Calculations on Ba3InSb3 [Cmce, No. 64] with HSE06 yield a calculated energy band gap of 0.70 eV.
Calculations on MgBeSe2 [Cm, No. 8] with r²SCAN yield a mean Bader effective charge Q_B of Mg of 1.64 e, a mean Bader effective charge Q_B of Be of 1.64 e and a mean Bader effective charge Q_B of Se of -1.64 e.